BLYP run on Ba4Ta2O9 in P63/m, In substituting for Ta, 1 in 4 finished: total spin magnetic moment of the cell = 2 μ_B, highest spin moment of any atom = 0.460 μ_B
GGA-PBEsol run on tetragonal SrHfO3 in I4/mcm, Au substituting for Hf, 1 in 8 (remark: doubtful) finished: total spin magnetic moment of the cell = 0.111 μ_B, highest spin moment of any atom = 0.046 μ_B
r²SCAN run on FrHClBr in Pm, no. 6, neutral vacant Fr site, supercell of 32 atoms finished: total spin magnetic moment of the cell = 1 μ_B, highest spin moment of any atom = 0.099 μ_B
mTASK run on Bi2Se2ClI in P3m1, no. 156, Te replacing I, 1/4 substitution finished: total spin magnetic moment of the cell = 1.001 μ_B, highest spin moment of any atom = 0.267 μ_B